{"formula": "Tm3Mg4Ag2", "sg": "P-62m, No. 189", "xc": "PBE", "formation energy [eV per atom]": -0.17}